1. polar o-phase of Hf0.5Zr0.5O2 (Pca2₁), (101) film with εxx = εyy = +3% in the film plane, one quasirandom Hf16Zr16O64 supercell, monodomain, index 1 for the long axis, index 3 for the polarization direction relative to fluorite: DFT-LDA (remark: not checked against measurements) C44 77 GPa, C55 59 GPa, C66 108 GPa
2. the reaction Al(N(CH3)2)3* → Al(N(CH3)2)2* + N(CH3)2* on Al/Rh-terminated RhAl(110) precovered with 12.4 F per nm², 1.77 nm² cell: RPBE//rev-vdW-DF2 (remark: the layer has a lower arrangement that the search missed; the surface itself rearranges; the layer rearranges into a lower form than its reference; may include a further rebuilding of the surface) ETS relative to the gas-phase reactant -0.16 eV
3. B-Nb2O5 (space group #15), Al dopant on a Nb site: DD-RSH-CAM minimum Al–O interatomic distance in charge state 0 1.80 angstrom, distance of the Al atom from the lattice site, charge 0 0.21 angstrom, minimum Al–O interatomic distance in charge state -1 1.84 angstrom, distance of the Al atom from the lattice site, charge -1 0.28 angstrom, minimum Al–O interatomic distance in charge state -2 1.84 angstrom, distance of the Al atom from the lattice site, charge -2 0.17 angstrom
4. ordered Hf0.5Zr0.5O2 (space group #7), Y dopant on a Hf site, spin-polarized, total moment 1 μB at charge state 0 and 0 μB at charge state -1: DD-r2SCAN (remark: the same atoms are lower as another defect; such values missed their lab check) accepting-mode phonon energy ħΩ for charge state 0, along the 0/-1 configuration coordinate 27 meV, lattice relaxation energy in charge state -1, starting from the relaxed structure of charge state 0 1.35 eV, electron–phonon coupling strength (Huang–Rhys factor) in charge state -1, from the geometry of charge state 0 39, accepting-mode phonon energy ħΩ for charge state -1, along the 0/-1 configuration coordinate 30 meV, full width at half maximum of the emission band at 0 K for electron capture at charge 0 0.56 eV
5. an isolated pair of neutral Cr and Hg atoms, lowest electronic state found, spin-unrestricted: scalar-relativistic r2SCAN number of spin-up minus spin-down electrons with the atoms 0.3 Å apart 0.00, number of spin-up minus spin-down electrons with the atoms 0.35 Å apart 0.00, number of spin-up minus spin-down electrons with the atoms 0.4 Å apart 0.00, number of spin-up minus spin-down electrons with the atoms 0.45 Å apart 0.00, number of spin-up minus spin-down electrons with the atoms 0.5 Å apart 0.00, number of spin-up minus spin-down electrons with the atoms 0.6 Å apart 2
6. clean AlN(10-10), Zr atom (bonded to 4 Cl, and to 2 N of the surface) of intact adsorbed ZrCl4, adsorbed at a surface density of 1.08 × 10¹⁴ per cm²: r2SCAN ΔSCF on r2SCAN+rVV10 geometries (remark: not checked against measurements; less sure for a transition metal in a compound) initial-state Zr 3d5/2 chemical shift referenced to Zr bonded to 4 Cl atoms in the free ZrCl4 molecule -0.34 eV
7. cubic Laves phase LaAl2, cell and coordinates from the r²SCAN meta-GGA: HSE06 + Boltzmann transport with a constant mean free path (remark: the same calculation in r2SCAN missed its lab check) single-band carrier concentration at 295 K from the absolute value of the mean RH 1.59 ×10²² cm⁻³, Hall mobility at 295 K normalized to a 1 nm mean free path 2.45 cm2/V·s
8. GaMg2Li (space group #225), cell and coordinates from the r²SCAN meta-GGA: r²SCAN ⟨vF⟩ 7.07 ×10⁵ m/s
9. low-density a-InGaZnO4 (ρ = 4.75 g/cm³), In atom (bonded to 6 O and 1 H; to 6 O without the defect; 2.27 Å from the defect) at interstitial H (charge -1; as H on metal; nearest metals In at 1.9 Å, Zn at 1.9 Å, In at 2.3 Å, Ga at 3.1 Å and In at 3.3 Å): HSE06 on r2SCAN geometries (remark: such values missed their lab check, which had only other elements; a learned potential made the glass; usually not the lowest form at this charge; includes a lasting rearrangement of the glass) ¹¹⁵In NQCC (C_Q) -276 MHz
10. gas-phase reaction SEt2 → SEt + Et: ωB97M(2)//PBE0-D3(BJ) (remark: not checked against measurements) DH_298 (bond dissociation enthalpy) 306.5 kJ/mol
11. D022-Ga3Ti, (111) surface orientation, in-plane transport direction orthogonal to [1-10], no grain boundaries, purely diffuse surface scattering: r2SCAN + a Boltzmann size-effect model (remark: not checked against measurements; its bulk resistivity comes from a calculation that missed its lab check) 295 K resistivity of a 5 nm-thick film 26.4 μΩ·cm, 295 K resistivity of a 10 nm-thick film 19.8 μΩ·cm, 295 K resistivity of a 20 nm-thick film 16.1 μΩ·cm
12. the gas-phase dissociative electron attachment e⁻ + GaMe(PH3) → Ga(PH3)⁻ + CH3: r2SCAN-D4//ωB97X-D3(BJ) (remark: not checked against measurements) thermodynamic threshold (T = 0 K) 1.75 eV